DFT results

With r2SCAN+rVV10, we obtain for a near-interfacial O-DB (backed by 2 Al, H added) in the amorphous Al₂O₃/1L-MoS₂ stack (1.3 Å from interface 1 on the amorphous Al₂O₃ side) (remark: one site in one model; shallow levels aren't counted; a lower structure may be missing) a stable charge across the gap of monolayer MoS2 of 0.00 e.